Simulation summary

crystal  space group  functional  spin-orbit split-off energy ΔSO (r2SCAN) [eV]  r2SCAN spin splitting at the valence band maximum [meV]  αR (VBM, r2SCAN) [eV Å]  CBM spin splitting (r2SCAN) [meV]  r2SCAN Rashba coefficient αR at the CBM [eV Å]
La2Mg3Sb4  P-3m1  r²SCAN with spin-orbit coupling  0.540  0.000  0.00  0.000  0.00